Simulation summary

A Ga atom (with a share of the trapped electrons; neighbours O at 1.86, 1.90 and 1.94 Å; nearest metal Ga at 2.46 Å; 5.19 Å from the defect) at an O vacancy holding one H (charge -1; as H on metal; the missing O was bonded to 2 In and 2 Zn; nearest metals In at 2.0 Å, Zn at 2.0 Å, In at 2.5 Å, Zn at 2.8 Å and Ga at 3.6 Å) in amorphous-phase InGaZnO4 was studied in DFT (r2SCAN) (remark: not checked against measurements; a learned potential made the glass; it may ionize in a larger cell; metals trap two of the electrons, and in HSE06 such forms are almost never as stable as charge +1; without the cell's charged background, about 0.2 eV higher per unit of positive charge; with the core hole its sign may differ), where its initial-state Ga 1s binding-energy shift (relative to its element's mean in the defect-free film) equals -0.28 eV and its initial-state Ga 1s binding-energy shift (relative to the same atom without the defect) equals -0.29 eV.